DFT results

crystal, system, functional, remark, "shortest Cl–Ta distance between the molecule and the surface (Cl in the molecule, Ta in the surface) [Å]", "shortest molybdenum–oxygen distance, from the molecule to an inhibitor [Å]", height of the precursor Mo atom above the topmost heavy atom of the undisturbed layer [Å], Q_Bader(adsorbate) [e]
a-Ta2O5 (4.7 OH/nm²), "MoCl5 adsorbed on a full inhibitor layer of acetic acid (bound by AcOH + OH* → C2H3O2* + H2O; 3.9 per nm²), less one molecule per cell,, cell footprint 1.27 nm²", r2SCAN+rVV10, one patch of a glass that a learned potential made; the slab has a lower form, 3.01, 2.02, -1.6, -0.20